Task: estimate the optB88-vdW//PBE0-D3(BJ) result for the gas-phase reaction CH3N(CH3)CCH → CH3NCCH + CH3.
Answer: reaction enthalpy at 298 K 253.5 kJ/mol

Q: What does LDA give for polar orthorhombic (Pca21) HfO2 with Sn on 12.5% of the cation sites (stress-free, one quasi-random Hf28Sn4O64 cell, uniform polarization reversal through the tetragonal structure) (remark: not checked against measurements; the tetragonal structure is no minimum here, so the path may pass by others)?
A: The switching barrier is 71.1 meV per formula unit, the energy of the reversed state relative to the start, with the dopants left in place is -0.3 meV per formula unit and the spontaneous polarization (half the charge switched along c) is 54.1 μC/cm².

Task: estimate the rev-vdW-DF2//r²SCAN+rVV10 result for the reaction [C2H2N3]* + Ru(EtCp)2 → EtCp* + [C2H2N3]Ru(EtCp) (Ru(EtCp)2 = bis(ethylcyclopentadienyl)ruthenium) at a full inhibitor layer of 1,2,4-triazole (bound by triazole + OH* → C2H2N3* + H2O; 3.4 per nm²) on amorphous SiO2 with 4.1×10¹⁴ OH/cm² (1.45 nm² cell) (remark: not checked against measurements; a higher saddle may lie on the way; from a constrained structure, not a true saddle; one patch of a glass that a learned potential made; the slab has a lower form).
Answer: transition-state energy (relative to the separated reactants) 2.35 eV and activation barrier (from the adsorbed state) 3.06 eV

Q: What does PBE0-D3(BJ) give for the gas-phase reaction Zr(MeCp)2Me(OMe) → Zr(MeCp)Me(OMe) + MeCp?
A: The shortest Zr-C distance to the leaving ligand in the reactant is 2.515 Å, the longest Zr-C distance to the leaving ligand in the reactant is 2.570 Å, the total Wiberg-Mayer bond order to the leaving ligand is 1.12, the Bader charge on the leaving ligand in the reactant is -0.51 e and the electronic dissociation energy to unrelaxed fragments is 463 kJ/mol.

Q: What does optB88-vdW//rev-vdW-DF2 give for the decomposition of surface-bound CH3C(C)CHC(C)CH3 to surface-bound CH3C(C)CHC(C)CH2 and H on Ru(0001) with 3.9 coadsorbed O atoms per nm² (1.02 nm² cell) (remark: the same calculation in rev-vdW-DF2 missed its lab check on clean surfaces' barriers; the layer rearranges into a higher form than its reference, and a lower one may exist)?
A: The activation barrier from the adsorbed reactant is 1.14 eV, the reverse activation barrier from the separately adsorbed products is 0.52 eV and the energy of the transition state less that on the clean surface, both relative to the gas is 0.76 eV.

Q: What does r2SCAN give for the (103) surface of MoSi2 (space group I4/mmm) (C11b structure, 16.2 Å slab, relaxed in the 1×1 cell, cut between atomic planes 2.00 Å apart, with Mo and Si outermost on both sides) (remark: r2SCAN probably overstates the clean faces' magnetism)?
A: The work function is 4.60 eV.
In the lab, MoSi2 (I4/mmm) shows a work function of 4.73 eV.

Q: What does r2SCAN give for Tl-doped SiGe (F-43m, 6.25% of Si sites substituted, 1.5×10²¹ cm⁻³) (ordered alloy, periodic array of neutral dopants, at the undoped r2SCAN lattice) (remark: the same calculation in HSE06 missed its lab check)?
A: The change from spin-orbit coupling in the optical effective mass (undoped host with as many holes in rigid bands) is 5 %.

Q: What does PBE0-D3(BJ) give for the gas-phase reaction TaI5 + H2 → TaHI4 + HI (remark: not checked against measurements; the saddle lies below the separated products)?
A: The activation enthalpy at 298 K (one step, from separated reactants) is 78.7 kJ/mol and the activation entropy at 298 K and 1 bar (one step, from separated reactants) is -120 J/(mol K).

Task: estimate the r2SCAN result for wurtzite Al0.75Sc0.25N co-doped with Mg (2.08% of cation sites) and Hf (2.08% of cation sites) (stress-free, one quasi-random Al34Sc12HfMgN48 cell, single domain) (remark: not checked against measurements).
Answer: piezoelectric constant e33 2.19 C/m², piezoelectric constant e31 -0.68 C/m², piezoelectric constant e15 -0.26 C/m² and piezoelectric constant e31,f of a clamped film -1.82 C/m²

Q: What does r²SCAN+rVV10//rev-vdW-DF2 give for the reaction MoHCp(CO)3* + O* → MoH(CO)3* + cyclo[CH(O)CHCHCHCH]* on Mo(110) (remark: this method puts whole depositions too far uphill)?
A: The reaction energy (each species adsorbed separately) is 1.37 eV.

Task: estimate the LAK ΔSCF on r²SCAN geometries result for an O atom (neighbours Ga at 1.87 Å (which has 4 O), Ga at 1.96 Å (5 O), Ga at 2.02 Å (6 O), In at 2.21 Å (6 O)) in non-crystalline InGaZnO4 (defect-free, quenched sample 4) (remark: not checked against measurements; a learned potential made the glass).
Answer: core-level O 1s binding-energy shift (relative to its element's mean in the defect-free film) -0.14 eV

Task: estimate the PBE0-D3(BJ)//ωB97X-D3(BJ) result for AlF3⁻ formation through loss of neutral C2H4 in DEA to gaseous AlF3(C2H4) (remark: not checked against measurements).
Answer: thermochemical threshold energy at 0 K -0.33 eV

Task: estimate the HSE06 ΔSCF on r²SCAN+rVV10 geometries result for a C atom (bonded to 3 H and C; C-C 1.47 Å) of intact adsorbed acetylacetone (enol) on pristine α-Al2O3(0001) (coverage 0.73 per nm²) (remark: at best metastable, as a reacted form is lower).
Answer: core-level C 1s binding energy (from the vacuum level of the adsorbate-free surface, calibrated to one measured line) 291.15 eV

Task: estimate the r²SCAN with HSE06 band edges result for the B_{Ba} defect in tetragonal BTO (space group #99) (remark: the perfect host is probably unstable at 0 K; this method missed its lab check).
Answer: highest stable charge 1 e and lowest stable charge 0.00 e

Task: estimate the r²SCAN-D4//ωB97X-D3(BJ) result for gaseous Ru(OAc)⁺ (triplet, cation of: (acetato)ruthenium) (remark: the singlet is spin-contaminated, so the true gap is probably about twice this).
Answer: electronic energy of the singlet relative to the triplet 0.32 eV

Task: estimate the r²SCAN-D4//ωB97X-D3(BJ) result for the gas-phase dissociative electron attachment e⁻ + Zr(MeCp)2(OMe) → Zr(MeCp)2⁻ + OCH3 (remark: not checked against measurements).
Answer: thermochemical threshold energy at 0 K 4.12 eV

Task: estimate the DLPNO-CCSD(T)/CBS//B3LYP-D4 plus ωB97M-V/SMD solvation with no outer waters result for [In(H2O)6]³⁺ + CH4N2S ⇌ [In(CH4N2S)(H2O)5]³⁺ + H2O in water (ligand, in any protonation state: thiourea) (remark: the same calculation in ωB97M-V/SMD missed its lab check; the method's mean absolute error on like measurements is 9.5 log units).
Answer: log10 of the binding constant at 25 °C 1.9

Q: What does r2SCAN give for a Ga atom (bonded to 4 O; 2.87 Å from the defect) at interstitial H (charge +1; as a hydroxyl; nearest metals Ga at 2.4 Å, In at 2.6 Å, Ga at 2.9 Å, In at 3.0 Å and In at 3.2 Å) in amorphous ternary oxide containing indium and gallium in a mole ratio of 1 to 1 (remark: not checked against measurements; a learned potential made the glass; without the cell's charged background, about 0.2 eV higher per unit of positive charge; with the core hole its sign may differ)?
A: The initial-state Ga 1s binding-energy shift (relative to its element's mean in the defect-free film) is -0.25 eV and the initial-state Ga 1s binding-energy shift (relative to the same atom without the defect) is 0.14 eV.

Task: estimate the r²SCAN+rVV10 result for the reaction Hf-O + HF → Hf-F + H-O of one molecule with one Hf-O bond in glassy Hf2Si2O5N2 (at one 1.89 Å bond picked as typical, with the attacked Hf bonded to 3 O and 2 N, and the leaving O to 1 Si and 1 Hf at an angle of 157° to the bond, in the product) (remark: a learned potential made the glass; the attacked bond doesn't fully break).
Answer: Bader charge of the attacked Hf 2.57 e, Bader charge of the leaving O -1.44 e, Bader charge of the molecule's F -0.75 e and Bader charge of the transferred H 0.68 e

Task: estimate the LDA on r²SCAN+rVV10 geometries result for an MFM capacitor at V = 0 (film: Pca21 Hf0.5Zr0.5O2 (001), both electrodes: TiC (111) with C termination) (8 cation planes thick, ordered alloy, rock-salt TiC strained to fit the film, single domain, polarization counted from cubic fluorite) (remark: the same calculation in HSE06 missed its lab check; an electrode reconstructed; an interface reacted).
Answer: electron barrier (interface that the polarization points away from) 1.70 eV, electron barrier (interface that the polarization points toward) 1.90 eV, hole barrier (interface that the polarization points away from) 2.34 eV and hole barrier (interface that the polarization points toward) 2.14 eV

Q: What does rev-vdW-DF2 give for Ru(cyclo[CCHCHCHCH]) adsorbed on Al-terminated RuAl(100)?
A: The shortest bond from adsorbate Ru to surface Al is 2.42 Å, the shortest bond from adsorbate Ru to surface Ru is 2.89 Å, the shortest bond from adsorbate C to surface Al is 2.02 Å, the longest Ru-C bond length within the adsorbate is 2.26 Å and the longest C-C bond length within the adsorbate is 1.46 Å.

Q: What does optB88-vdW//r²SCAN+rVV10 give for the reaction [C4H9O3P]H* + HfCl4 → [C4H9O3P]HfCl3* + HCl at a full inhibitor layer of butylphosphonic acid (bound by BuPO3H2 → PC4H10O3* + ½ H2; 5.6 per nm²), less one molecule per cell, on clean TiN(100) (1.78 nm² cell) (remark: not checked against measurements)?
A: The reaction energy (from the separated reactants to the adsorbed products) is 0.61 eV.

Task: estimate the ωB97M-V//ωB97X-D3(BJ) result for gaseous RuBr3⁺ (triplet, cation of: ruthenium tribromide) (remark: the singlet is spin-contaminated, so the true gap is probably about twice this; a ground state's spin is unsure).
Answer: electronic energy of the singlet relative to the triplet 0.29 eV

Task: estimate the HSE06 result for a Si dangling bond (backed by two N and one O) near the interface of Si2N2O on Si(001) (3.5 Å into the amorphous Si2N2O from interface 1) (remark: one site in one model; this method missed its lab check).
Answer: isotropic Si-29 hyperfine coupling of the atom with the most spin (charge state 0) -1067.2 MHz